First-principles data

polar o-HfO2 co-doped on the cation sublattice with Si (3.12%) and Ce (3.12%), stress-free, one quasi-random Hf30SiCeO64 cell, uniform polarization reversal with oxygen crossing the cation planes, through Pbcm / r2SCAN+rVV10 / volume per cation site (at the transition state) 32.56 Å³ / calculated band gap (at the transition state) 2.23 eV
Be-doped polar orthorhombic HfO2 (Pca2₁) with Be on 3.12% of cation sites and charge-compensating vacancies on 1.56% of O sites, (001) film at -2% biaxial strain, one quasi-random Hf31BeO63 cell, lowest unconstrained path found for polarization reversal in 32 formula units / r2SCAN+rVV10 / volume per cation site (at the transition state) 32.30 Å³ / calculated band gap (at the transition state) 3.96 eV
Lu-doped polar orthorhombic HfO2 (Pca2₁) with Lu on 6.25% of cation sites and charge-compensating vacancies on 1.56% of O sites, (111) film at -2% biaxial strain, one quasi-random Hf30Lu2O63 cell / r2SCAN+rVV10 / volume per cation site 32.63 Å³ / mean polar displacement of the anions from their fluorite sites 0.283 Å / mean in-plane stress (positive if tensile) -8.4 GPa
non-polar orthorhombic (Pbcn) HfO2 with Sc on 3.12% of the cation sites and V on 3.12% of the cation sites, stress-free, one quasi-random Hf30ScVO64 cell / r2SCAN+rVV10 / volume per cation site 36.14 Å³
Y-doped polar orthorhombic HfO2 (Pca2₁) with Y on 6.25% of cation sites and charge-compensating vacancies on 1.56% of O sites, clamped to the polar phase's (001) plane at +1% biaxial strain, in its own lowest orientation, one quasi-random Hf30Y2O63 cell / r2SCAN+rVV10 / volume per cation site 33.74 Å³ / mean in-plane stress (positive if tensile) 2.4 GPa
polar orthorhombic (Pca21) Hf0.5Zr0.5O2 with Y on 3.12% of the cation sites and P on 3.12% of the cation sites, stress-free, one quasi-random Hf15Zr15YPO64 cell, lowest unconstrained path found for polarization reversal in 32 formula units / r2SCAN+rVV10 / volume per cation site (at the transition state) 33.68 Å³ / calculated band gap (at the transition state) 4.32 eV
planar-constrained hexagonal h-ZnO with 16.7% of the cations replaced by Li and 16.7% by Sc, stress-free, one quasi-random Zn32Li8Sc8O48 cell / r2SCAN+rVV10 / volume per cation site 22.67 Å³ / c/a ratio 1.272
polar orthorhombic (Pca21) HfO2 with Y on 6.25% of the cation sites and Ta on 6.25% of the cation sites, clamped to the polar phase's (001) plane at 0% biaxial strain, in its own lowest orientation, one quasi-random Hf28Y2Ta2O64 cell / r2SCAN+rVV10 / volume per cation site 33.30 Å³ / mean in-plane stress (positive if tensile) 0.0 GPa
planar-constrained hexagonal h-AlN with 4.17% of the cations replaced by Sr and 4.17% by Si, stress-free, one quasi-random Al44Sr2Si2N48 cell / r2SCAN+rVV10 / volume per cation site 20.07 Å³ / c/a ratio 1.266
Mg-doped polar orthorhombic HfO2 (Pca2₁) with Mg on 6.25% of cation sites and charge-compensating vacancies on 3.12% of O sites, (111) film at -2% biaxial strain, one quasi-random Hf30Mg2O62 cell, lowest unconstrained path found for polarization reversal in 32 formula units / r2SCAN+rVV10 / volume per cation site (at the transition state) 32.82 Å³ / calculated band gap (at the transition state) 4.80 eV
Y-doped polar orthorhombic Hf0.75Zr0.25O2 (Pca2₁) with Y on 12.5% of cation sites and charge-compensating vacancies on 3.12% of O sites, stress-free, one quasi-random Hf21Zr7Y4O62 cell, uniform polarization reversal with the polar and spacer layers swapping roles / r2SCAN+rVV10 / volume per cation site (at the transition state) 34.08 Å³ / calculated band gap (at the transition state) 4.29 eV
wurtzite AlN with 8.33% Mg and 8.33% Ti on the cation sublattice, (0001) film at +1% biaxial strain, one quasi-random Al40Mg4Ti4N48 cell, lowest unconstrained path found for polarization reversal in 48 formula units / r2SCAN+rVV10 / volume per cation site (at the transition state) 21.85 Å³ / c/a ratio (at the transition state) 1.571 / calculated band gap (at the transition state) 1.98 eV
P42/nmc tetragonal Hf0.5Zr0.5O2 containing 6.25% tin on the metal sites, clamped to the polar phase's (111) plane at +2% biaxial strain, in its own lowest orientation, one quasi-random Hf15Zr15Sn2O64 cell / r2SCAN+rVV10 (remark: the tetragonal cell is distorted, and is tetragonal only on average) / volume per cation site 33.96 Å³ / mean in-plane stress (positive if tensile) 1.1 GPa
wurtzite GaN with 16.7% Li and 16.7% Nb on the cation sublattice, stress-free, one quasi-random Ga32Li8Nb8N48 cell, lowest unconstrained path found for polarization reversal in 48 formula units / r2SCAN+rVV10 / volume per cation site (at the transition state) 24.24 Å³ / c/a ratio (at the transition state) 1.614 / calculated band gap (at the transition state) 0.77 eV
wurtzite AlN with 12.5% Zn and 4.17% W on the cation sublattice, stress-free, one quasi-random Al40Zn6W2N48 cell, lowest unconstrained path found for polarization reversal in 48 formula units / r2SCAN+rVV10 / volume per cation site (at the transition state) 21.90 Å³ / c/a ratio (at the transition state) 1.619 / calculated band gap (at the transition state) 0.99 eV
tetragonal HfO2 (P42/nmc) doped with nitrogen on 3.12% of the anion sites, charge-balanced by oxygen vacancies on 1.56% of the O sites, clamped to the polar phase's (001) plane at -2% biaxial strain, in its own lowest orientation, Hf32O61N2 cell / r2SCAN+rVV10 (remark: the tetragonal cell is distorted, and is tetragonal only on average) / volume per cation site 32.68 Å³ / mean in-plane stress (positive if tensile) -5.2 GPa